Simulation summary

Within HSEsol, In2GaAs3 in Imm2 (shear strain of +4.5% between the [001] and [100] directions) (remark: doubtful: the gap is so narrow that the bands may be crossed or inverted) is found to have a calculated E_g^dir of 0.043 eV.
ScGa2Y3N6 in C2/m (in the ScGa2In3N6 lattice) was studied in PBE0, where its calculated E_g^dir equals 2.955 eV.